lutetium scandium nitride (LuSc2N3) [Immm] by HSE06 → net magnetization 0.0 μ_B/atom
B2 MnNi [Pm-3m] by r²SCAN → net magnetization 2.4 μ_B/atom
Sr2NiTeO6 [P21/c] by r2SCAN+U → net magnetization 0.0 μ_B/atom
Y-Co-Ga compound Y12Co5Ga [Immm] by r²SCAN → net magnetization 0.0 μ_B/atom
Th-Al compound ThAl3 [P63/mmc] by PBEsol → net magnetization 0.0 μ_B/atom
TlAgTe2 [P4/nmm] by r²SCAN → net magnetization 0.0 μ_B/atom
RbAg2In3 [Cmcm] by r²SCAN → net magnetization 0.0 μ_B/atom
barium indium oxide (Ba11In6O3) [I4/mcm] by r2SCAN+rVV10 → net magnetization 0.0 μ_B/atom
Fe5Pt6Ga [Immm] by r²SCAN → net magnetization 1.5 μ_B/atom
BaRhSn [P4/nmm] by r²SCAN (remark: the magnetic order is undecided) → net magnetization 0.0 μ_B/atom
PdSeO3 [C2/m] by r2SCAN+rVV10 → net magnetization 0.0 μ_B/atom
Sr20Au7SbO32 [I-42m] by r2SCANh (remark: the magnetic order is undecided) → net magnetization 0.0 μ_B/atom
bismuth zirconium oxide (BiZr2O2) [I4/mmm] by r2SCAN+rVV10 → net magnetization 0.0 μ_B/atom
Ni-Cu-Al compound Ni6CuAl [P4/mmm] by r2SCAN+rVV10 → net magnetization 0.4 μ_B/atom
Li3LaPd2 [C2/m] by r²SCAN → net magnetization 0.0 μ_B/atom
Ni3SiB [C2/m] by r²SCAN → net magnetization 0.0 μ_B/atom
Sm-Pd-Ga compound Sm2PdGa3 [Cm] by r²SCAN (remark: 4f moments left out) → net magnetization 0.0 μ_B/atom
CaNiSi2O6 [C2/c] by r2SCAN+U → net magnetization 0.0 μ_B/atom
Y4CO3 [Pm-3m] by r²SCAN → net magnetization 0.0 μ_B/atom
ScNi3Pt4 [I4/mmm] by r²SCAN → net magnetization 0.4 μ_B/atom
cubic Pb2ScTaO6 [Fm-3m] by HSE06 → net magnetization 0.0 μ_B/atom
manganese osmium silicide (Mn3Os2Si3) [P63/mcm] by r²SCAN → net magnetization 0.0 μ_B/atom
arsenenic acid (HAsO3) [P21/c] by HSE06 → net magnetization 0.0 μ_B/atom
barium zinc oxide (Ba2ZnO3) [C2/c] by HSE06 → net magnetization 0.0 μ_B/atom